Q: What does DFT (PBEsol) give for a neutral vacancy on the Sc sublattice in ordered Sc0.25In0.25Ga0.5N (space group R-3m, #166) (32 atoms per supercell) (remark: doubtful: the moment doesn't fit the electron count, so bands are partly filled on this k-mesh)?
A: The net spin magnetic moment per cell is 1.317 Bohr magnetons and the largest on-site spin moment is 0.078 Bohr magnetons.

Task: estimate the SevenNet-0 (machine-learned potential) result for As1 F5 O1 Rb2 (space group I4mm, #107).
Answer: ΔEf -2.34 eV/atom

Task: estimate the MACE-MPA-0 (machine-learned potential) result for Ag1 Al5 Cu1 Pt1 (space group Cmcm, #63).
Answer: ΔEf -0.25 eV/atom

Q: What does hybrid DFT (HSE06) give for the (101) surface of Cr1 Ni5 (space group P4/mmm, #123) (film 9.5 angstroms in thickness) (remark: doubtful)?
A: The spin polarization P close to the Fermi level is -11.04 %.

Q: What does hybrid DFT (HSE06) give for Ag2 Al2 Cu1 (space group R3m, #160) (remark: doubtful: it includes the strain energy of another functional's geometry)?
A: The ΔEf is -0.02 eV/atom.

Task: estimate the DFT (LDA) result for a freestanding sheet of S4 Sn1 Zr1.
Answer: computed widest band gap in the vicinity of the Fermi level 1.263 eV and computed HOMO-LUMO energy gap ΔEHL 1.263 eV

Task: estimate the hybrid DFT (HSE06) result for In1 S2 Sc4 Se1 (space group P2/m, #10).
Answer: DOS within ~0.4 eV of EF 0.362 states/eV per atom

Task: estimate the rVV10 result for a sheet of NbWSnS6 (space group Cm) (2 layers).
Answer: E_vac − EF 5.94 eV